Simulation summary

NaInMoF6 (P312), on the lattice of NaInTiF6 by PBEsol+DMFT → largest screened d-shell local moment in the paramagnetic phase 2.733 μB, maximum short-time (τ = 0) d-shell moment 2.876 μB
HfZrVTe6 (R3) by PBEsol+DMFT → largest screened d-shell local moment in the paramagnetic phase 1.914 μB, maximum short-time (τ = 0) d-shell moment 2.475 μB, mass enhancement m*/m 2.782
Fe5Pt3 (I-4m2) by PBEsol+DMFT → largest screened d-shell local moment in the paramagnetic phase 2.431 μB, maximum short-time (τ = 0) d-shell moment 2.713 μB
ScRh4In3 (R-3m) by PBEsol+DMFT → largest screened d-shell local moment in the paramagnetic phase 0.065 μB, maximum short-time (τ = 0) d-shell moment 1.153 μB, mass enhancement m*/m 1.105
Ni3N (P6322), +3% biaxial strain in the (10-10) plane by PBEsol+DMFT → largest screened d-shell local moment in the paramagnetic phase 0.111 μB, maximum short-time (τ = 0) d-shell moment 1.075 μB, mass enhancement m*/m 1.575
MnCo2Al (Pm-3m) by PBEsol+DMFT → largest screened d-shell local moment in the paramagnetic phase 3.427 μB, maximum short-time (τ = 0) d-shell moment 3.618 μB
calcium metavanadate (CaV2O6) (P-31m) by PBEsol+DMFT → largest screened d-shell local moment in the paramagnetic phase 0.000 μB, maximum short-time (τ = 0) d-shell moment 1.438 μB
orthorhombic MnAl6, under uniaxial strain of -0.75% in the [001] direction by PBEsol+DMFT → largest screened d-shell local moment in the paramagnetic phase 0.232 μB, maximum short-time (τ = 0) d-shell moment 1.887 μB, mass enhancement m*/m 1.209
VTaCSe2 (P3m1) by PBEsol+DMFT → largest screened d-shell local moment in the paramagnetic phase 0.072 μB, maximum short-time (τ = 0) d-shell moment 1.783 μB, mass enhancement m*/m 1.122
Ba2PrRuO6 (P4/mmm), P4/mmm order with 67% unlike pairs by PBEsol+DMFT → largest screened d-shell local moment in the paramagnetic phase 2.231 μB, maximum short-time (τ = 0) d-shell moment 2.572 μB
CaNiGe2 (Cmcm) by PBEsol+DMFT → largest screened d-shell local moment in the paramagnetic phase 0.045 μB, maximum short-time (τ = 0) d-shell moment 0.961 μB, mass enhancement m*/m 1.103
HfCoNiSi3 (R3m), (0001)-plane biaxial strain: +1.5% by PBEsol+DMFT → largest screened d-shell local moment in the paramagnetic phase 0.052 μB, maximum short-time (τ = 0) d-shell moment 1.326 μB, mass enhancement m*/m 1.073
PdPbI6 (R-3m), under biaxial strain of +1.5% in the (0001) plane, other dimensions fixed by PBEsol+DMFT → largest screened d-shell local moment in the paramagnetic phase 0.028 μB, maximum short-time (τ = 0) d-shell moment 0.803 μB, mass enhancement m*/m 1.007
C6H18Cr2N12 (R-3), under uniaxial strain of -1.6% in the [1-100] direction by PBEsol+DMFT → largest screened d-shell local moment in the paramagnetic phase 3.099 μB, maximum short-time (τ = 0) d-shell moment 3.255 μB
SrNbF6 (Fm-3m) by PBEsol+DMFT → largest screened d-shell local moment in the paramagnetic phase 0.913 μB, maximum short-time (τ = 0) d-shell moment 1.316 μB
CaCoSb2 (P4/nmm) by PBEsol+DMFT → largest screened d-shell local moment in the paramagnetic phase 0.389 μB, maximum short-time (τ = 0) d-shell moment 1.393 μB, mass enhancement m*/m 1.538
MnCu5As (P4/mmm), at p = 5 GPa by PBEsol+DMFT → largest screened d-shell local moment in the paramagnetic phase 3.625 μB, maximum short-time (τ = 0) d-shell moment 3.738 μB
VO2 (Fm-3m) by PBEsol+DMFT → largest screened d-shell local moment in the paramagnetic phase 1.012 μB, maximum short-time (τ = 0) d-shell moment 1.554 μB
Ni2TeSe3 (R-3m) by PBEsol+DMFT → largest screened d-shell local moment in the paramagnetic phase 0.099 μB, maximum short-time (τ = 0) d-shell moment 1.083 μB, mass enhancement m*/m 1.119
MnCo (Pm-3m) by PBEsol+DMFT → largest screened d-shell local moment in the paramagnetic phase 3.129 μB, maximum short-time (τ = 0) d-shell moment 3.386 μB
Fe4Ir2GaSi (P-4m2) by PBEsol+DMFT → largest screened d-shell local moment in the paramagnetic phase 2.593 μB, maximum short-time (τ = 0) d-shell moment 2.791 μB
Ti2CrPt9 (P4/mmm) by PBEsol+DMFT → largest screened d-shell local moment in the paramagnetic phase 3.855 μB, maximum short-time (τ = 0) d-shell moment 4.021 μB
VTi5C6 (C2/m), under biaxial strain of +1.5% in the (100) plane, other dimensions fixed by PBEsol+DMFT → largest screened d-shell local moment in the paramagnetic phase 0.113 μB, maximum short-time (τ = 0) d-shell moment 1.706 μB, mass enhancement m*/m 1.093
WCo2Al (Fm-3m) by PBEsol+DMFT → largest screened d-shell local moment in the paramagnetic phase 0.551 μB, maximum short-time (τ = 0) d-shell moment 1.473 μB, mass enhancement m*/m 1.816